{"compound": "clean (010)-oriented NiSi surface (Pnma convention, b shorter than a and c)", "system": "Cl atom (in Cl3Ta; bonded to Ta, and to Ni of the surface; one of 2 alike) of reacted TaCl5 (split into Cl3Ta (on Ni and Si) and 2 × Cl (on Si)), coverage 0.89 per nm²", "method": "RPBE ΔSCF on r2SCAN+rVV10 geometries", "remark": "not checked against measurements; the thin slab distorts; the surface is metastable, as it has a lower form; other products may be lower", "Cl 2p3/2 BE shift (adsorbate-free surface's work function added, ref. average of the inequivalent Ta-bonded Cl atoms in TaCl5 gas) [eV]": -2.06}
{"compound": "amorphous HfO2 with 6.7 OH per nm²", "system": "Cl atom (bonded to Mo) of intact adsorbed MoO2Cl2, coverage 0.84 per nm²", "method": "HSE06 ΔSCF on r2SCAN+rVV10 geometries", "remark": "not checked against measurements; one small patch, and a learned potential made the glass", "ΔE_B(Cl 2p3/2) relative to Mo-bonded Cl in MoO2Cl2 gas [eV]": -2.89}
{"compound": "clean amorphous InGaZnO4", "system": "Cl atom (bonded to Si; Cl-Si 2.08 Å) of intact adsorbed SiCl4, coverage 0.86 per nm²", "method": "PBEsol ΔSCF on r2SCAN+rVV10 geometries", "remark": "not checked against measurements; one small patch, and a learned potential made the glass; at best metastable, as a reacted form is lower", "ΔE_B(Cl 2p3/2) relative to Si-bonded Cl in SiCl4 gas [eV]": -2.02}
{"compound": "pristine molybdenum (110) substrate", "system": "Cl atom (in ClSi; bonded to Si) of reacted SiCl4 (split into ClSi (on Mo) and 3 × Cl (on Mo)), coverage 0.89 per nm²", "method": "PBEsol ΔSCF on r2SCAN+rVV10 geometries", "remark": "not checked against measurements; other products may be lower", "ΔBE(Cl 2p3/2) vs. Cl bonded to Si in SiCl4(g) (adsorbate-free surface work function Φ added) [eV]": -3.07}
{"compound": "bare Ru(0001)", "system": "Cl atom (bonded to Mo, and to 2 Ru of the surface; one of 2 alike) of intact adsorbed MoO2Cl2, coverage 0.99 per nm²", "method": "PBEsol ΔSCF on r2SCAN+rVV10 geometries", "remark": "not checked against measurements; partly dissociated, with a bond stretched by over 18%; at best metastable, as a reacted form is lower", "ΔBE(Cl 2p3/2) vs. Cl bonded to Mo in MoO2Cl2(g) (adsorbate-free surface work function Φ added) [eV]": -2.56}
{"compound": "AlN(0001) with 3/4 ML of F (1 ML = one per top-layer Al atom)", "system": "Cl atom (bonded to Hf, and to Al of the surface; one of 2 alike) of intact adsorbed HfCl4, coverage 1.00 per nm²", "method": "r2SCAN ΔSCF on r2SCAN+rVV10 geometries", "remark": "not checked against measurements; the slab has an unscreened polarization field; a bond of the surface opens", "ΔE_B(Cl 2p3/2) relative to Hf-bonded Cl in HfCl4 gas [eV]": -0.49, "initial-state Cl 2p3/2 chemical shift referenced to Hf-bonded Cl in the free HfCl4 molecule [eV]": 0.66, "final-state contribution to the Cl 2p3/2 core-level shift relative to Cl bonded to Hf in gas-phase HfCl4 [eV]": -1.15}
{"compound": "pristine rhodium (111) substrate", "system": "Cl atom (bonded to 3 Rh of the surface) of reacted SiCl4 (split into Cl3Si (on Rh) and Cl (on Rh)), coverage 1.01 per nm²", "method": "PBEsol ΔSCF on r2SCAN+rVV10 geometries", "remark": "not checked against measurements; other products may be lower", "ΔBE(Cl 2p3/2) vs. Cl bonded to Si in SiCl4(g) (adsorbate-free surface work function Φ added) [eV]": -2.64}
{"compound": "pristine NiAl (110) facet", "system": "Cl atom (bonded to Mo, and to Al of the surface; Cl-Mo 2.68 Å, Cl-surface Al 2.25 Å) of intact adsorbed MoOCl4, coverage 1.08 per nm²", "method": "PBEsol ΔSCF on r2SCAN+rVV10 geometries", "remark": "not checked against measurements; may be in another magnetic state; at best metastable, as a reacted form is lower", "ΔBE(Cl 2p3/2) vs. Cl bonded to Mo in MoOCl4(g) (adsorbate-free surface work function Φ added) [eV]": -2.60}
{"compound": "clean α-Al2O3(0001) surface", "system": "Cl atom (bonded to Al of the surface; Cl-surface Al 2.13 Å) of reacted SiH2Cl2 (split into SiH2 (on O) and 2 × Cl (on Al)), coverage 0.73 per nm²", "method": "HSE06 ΔSCF on r2SCAN+rVV10 geometries", "remark": "not checked against measurements; other products may be lower", "ΔE_B(Cl 2p3/2) relative to Si-bonded Cl in SiH2Cl2 gas [eV]": -3.64}
{"compound": "pristine tungsten (110) substrate", "system": "Cl atom (in Cl3Mo; bonded to Mo, and to 2 W of the surface) of the adsorbed product of the step MoCl4* → MoCl3* + Cl* (earlier: MoCl5 dissociates at its bond to Cl), coverage 0.88 per nm²", "method": "r2SCAN ΔSCF on r2SCAN+rVV10 geometries", "remark": "not checked against measurements; the product may have lower forms", "ΔBE(Cl 2p3/2) vs. Cl bonded to H in HCl(g) (adsorbate-free surface work function Φ added) [eV]": -3.60, "initial-state component of the Cl 2p3/2 binding energy shift with respect to Cl bound to H in gaseous HCl, vacuum-referenced by adding the adsorbate-free surface's work function [eV]": 0.85, "core-hole screening part of the Cl 2p3/2 CLS relative to Cl bonded to H in an isolated HCl molecule, with the pre-adsorption surface work function added to the binding energy [eV]": -4.45}
{"compound": "pristine MgO (100) facet", "system": "Cl atom (bonded to Si, and to Mg of the surface; one of 4 alike) of intact adsorbed SiCl4, coverage 0.71 per nm²", "method": "PBEsol ΔSCF on r2SCAN+rVV10 geometries", "remark": "not checked against measurements; a bond of the surface opens", "ΔE_B(Cl 2p3/2) relative to Si-bonded Cl in SiCl4 gas [eV]": -2.81}
{"compound": "pristine (110) facet of rutile-type SnO2", "system": "Cl atom (in ClMoO2; bonded to Mo, and to Sn of the surface) of the adsorbed product of the step MoO2Cl2 → MoO2Cl* + Cl*, coverage 0.78 per nm²", "method": "PBEsol ΔSCF on r2SCAN+rVV10 geometries", "remark": "not checked against measurements; the product may have lower forms", "ΔE_B(Cl 2p3/2) relative to Mo-bonded Cl in MoO2Cl2 gas [eV]": -1.23}